| Compound | Symmetry | Theory | Bulk modulus [GPa] |
|---|---|---|---|
| CaTiIrIn | #216 | N12 | 120 |
| Nb2TaVC2 | #8 | DFT-PBEsol | 237 |
| SrMgPdGe2 | I-4m2 | HSE03 | 69 |
| MgAl2Se3S | Cm | DFT-PBEsol | 43 |
| BaAuSi3 | #107 | SevenNet-0 (machine-learned potential) | 77 |
| MgLaZn2Ge2 | #164 | DFT-PBEsol | 74 |
| K2SnTaO6 | #225 | SevenNet-l3i5 (machine-learned potential) | 155 |
| Li2NaAuO | P4/mmm | SevenNet-l3i5+D3(BJ) (machine-learned potential) | 44 |
| Ag2TeBr6 | #148 | DFT (LDA) | 24 |
| ZrPtSi | #62 | PET-OMAD-S (machine-learned potential) | 178 |
| HfV2WN4 | #25 | DFT-PBEsol | 337 |
| Ba2SrCaTe4 | #139 | DFT-PBEsol | 35 |
| Cs3KLi2P2 | #6 | DFT-PBEsol | 16 |
| LiHfRhSn | #216 | PET-OMAD-S (machine-learned potential) | 131 |
| Mg2CdHgZnTe5 | #8 | SevenNet-l3i5 (machine-learned potential) | 35 |
| double perovskite LiLa2NbO6 | - | DFT-PBEsol | 103 |